crystal; system; theory; remark; result
gaseous Se(NHMe)(NEtMe); name: (ethylmethylamido)(methylamido)selenium; CCSD(T)//ωB97X-D3(BJ); "not checked against measurements; the ion is at best metastable"; "adiabatic ionization energy 7.28 eV; EA_ad (anion is a loosely bound fragment complex) -0.13 eV; vertical electron detachment energy of the weakly bound anionic fragment complex 2.17 eV"
gaseous TeCl(NiPr2); name: chloro(diisopropylamido)tellurium; CCSD(T)//ωB97X-D3(BJ); "not checked against measurements; the ion is at best metastable"; adiabatic ionization energy 7.62 eV
gaseous Ni(OH)(dmamp); name: (1-dimethylamino-2-methyl-2-propoxo)(hydroxo)nickel; B2GP-PLYP-D3(BJ)//ωB97X-D3(BJ); "not checked against measurements; spin-contaminated"; adiabatic ionization energy 8.44 eV
gaseous Cu(acac)(thf); name: (acetylacetonato)(tetrahydrofuran)copper; B2GP-PLYP-D3(BJ)//ωB97X-D3(BJ); not checked against measurements; adiabatic ionization energy 6.95 eV
gaseous W(CO)3(py); name: tricarbonyl(pyridine)tungsten; ωB97M-V//ωB97X-D3(BJ); not checked against measurements; adiabatic ionization energy 6.53 eV
gaseous SbCl2(OiPr); name: dichloro(isopropoxo)antimony; B2GP-PLYP-D3(BJ)//ωB97X-D3(BJ); "not checked against measurements; the ion is at best metastable"; adiabatic ionization energy 9.60 eV
gaseous Cr(CO)4(N2); name: tetracarbonyl(dinitrogen)chromium; r²SCAN-D4//ωB97X-D3(BJ); "not checked against measurements; the double hybrid and the other functionals disagree; a ground state's spin is unsure"; adiabatic ionization energy 8.21 eV
gaseous TeH(NiPr2); name: (diisopropylamido)hydridotellurium; r²SCAN-D4//ωB97X-D3(BJ); "not checked against measurements; the ion is at best metastable"; adiabatic ionization energy 6.85 eV
gaseous Sc(tBu)Cl; name: (tert-butyl)chloroscandium; ωB97M-V//ωB97X-D3(BJ); not checked against measurements; adiabatic ionization energy 5.74 eV
gaseous Co(CF3)(CO)3; name: tricarbonyl(trifluoromethyl)cobalt; r²SCAN-D4//ωB97X-D3(BJ); "not checked against measurements; a ground state's spin is unsure"; "adiabatic ionization energy 8.30 eV; EA_v 1.67 eV"
gaseous V(NtBu)H3; name: (tert-butylimido)trihydridovanadium; B2GP-PLYP-D3(BJ)//ωB97X-D3(BJ); "not checked against measurements; lacks the spin-orbit correction"; adiabatic ionisation energy to the rearranged cation 7.29 eV
gaseous AlMe(iPr-amd); name: (N,N'-diisopropylacetamidinato)(methyl)aluminium; ωB97M-V//ωB97X-D3(BJ); not checked against measurements; adiabatic ionization energy 4.61 eV
gaseous TiH(vinyl)2; name: hydridodivinyltitanium; ωB97M-V//ωB97X-D3(BJ); not checked against measurements; adiabatic ionization energy 6.91 eV
gaseous TeH(NMe2); name: (dimethylamido)hydridotellurium; B2GP-PLYP-D3(BJ)//ωB97X-D3(BJ); "not checked against measurements; the ion is at best metastable"; adiabatic ionization energy 7.45 eV
gaseous V(NtBu)Cl3; name: (tert-butylimido)trichlorovanadium; r²SCAN-D4//ωB97X-D3(BJ); "not checked against measurements; the ion is at best metastable"; adiabatic ionization energy 9.16 eV
gaseous AsH(NiPr2); name: (diisopropylamido)hydridoarsenic; ωB97M-V//ωB97X-D3(BJ); not checked against measurements; adiabatic ionization energy 6.46 eV